First-principles data

## rhombohedral La6Ce3N10 [R3m], interstitial He atom
r²SCAN results
single-atom helium binding energy in the host: -1.18 eV
effective volume of one added helium atom: 2.9 Å³
M_tot(host cell + one He atom) − M_tot(host cell): 0.00 μB

## monoclinic GdTi4C2O4 [P2/m], interstitial He atom
r²SCAN results
single-atom helium binding energy in the host: -0.47 eV
effective volume of one added helium atom: 1.6 Å³
M_tot(host cell + one He atom) − M_tot(host cell): 0.04 μB

## orthorhombic HfGe2 [Amm2], interstitial He atom
r²SCAN results
single-atom helium binding energy in the host: -2.26 eV
effective volume of one added helium atom: 6.3 Å³
M_tot(host cell + one He atom) − M_tot(host cell): 0.00 μB

## orthorhombic Th3SiC [Cmcm], interstitial He atom
r²SCAN results
remark: in a cell of 20 atoms
single-atom helium binding energy in the host: -1.66 eV
effective volume of one added helium atom: 8.5 Å³

## monoclinic GeNb2O7 [C2], interstitial He atom
r²SCAN results
single-atom helium binding energy in the host: -0.88 eV
effective volume of one added helium atom: 5.3 Å³
M_tot(host cell + one He atom) − M_tot(host cell): 0.00 μB

## orthorhombic Na3MnO4 [Pmn2_1], interstitial He atom
r²SCAN results
remark: in a cell of 16 atoms
single-atom helium binding energy in the host: -0.26 eV
effective volume of one added helium atom: 3.0 Å³

## orthorhombic CaTaN2 [Pnma], interstitial He atom
r²SCAN results
single-atom helium binding energy in the host: -1.91 eV
effective volume of one added helium atom: 5.6 Å³
M_tot(host cell + one He atom) − M_tot(host cell): 0.00 μB

## tetragonal NaPaPd6 [P4/mmm], interstitial He atom
r²SCAN results
single-atom helium binding energy in the host: -2.15 eV
effective volume of one added helium atom: 10.3 Å³
M_tot(host cell + one He atom) − M_tot(host cell): 0.00 μB

## Eu6ClF13 [P21/c], interstitial He
r²SCAN results
single-atom helium binding energy in the host: -0.30 eV
effective volume of one added helium atom: 1.5 Å³
M_tot(host cell + one He atom) − M_tot(host cell): 0.00 μB

## monoclinic Lu6Hf3N10 [C2/m], interstitial He atom
r²SCAN results
single-atom helium binding energy in the host: -0.59 eV
effective volume of one added helium atom: 1.5 Å³
M_tot(host cell + one He atom) − M_tot(host cell): 0.00 μB

## monoclinic Hf5Ti2N8 [C2/m], interstitial He atom
r²SCAN results
single-atom helium binding energy in the host: -0.76 eV
effective volume of one added helium atom: 1.5 Å³
M_tot(host cell + one He atom) − M_tot(host cell): 0.00 μB

## monoclinic LuPaO4 [C2/m], interstitial He atom
SCAN results
remark: in a cell of 24 atoms
single-atom helium binding energy in the host: -0.92 eV
effective volume of one added helium atom: 1.9 Å³

## Sc3HfN4 [Cmmm], interstitial He
r²SCAN results
single-atom helium binding energy in the host: -3.41 eV
effective volume of one added helium atom: 5.0 Å³
M_tot(host cell + one He atom) − M_tot(host cell): 0.00 μB

## trigonal Ti9Pb2C6 [P-31m], interstitial He atom
r²SCAN results
remark: in a cell of 17 atoms
single-atom helium binding energy in the host: -0.85 eV
effective volume of one added helium atom: 3.0 Å³

## SrNi7Al8 [P4/mmm], interstitial He
r²SCAN results
remark: in a cell of 32 atoms
single-atom helium binding energy in the host: -1.78 eV
effective volume of one added helium atom: 4.9 Å³

## orthorhombic PaPt2In [Amm2], interstitial He atom
r²SCAN results
single-atom helium binding energy in the host: -1.99 eV
effective volume of one added helium atom: 6.4 Å³
M_tot(host cell + one He atom) − M_tot(host cell): 0.00 μB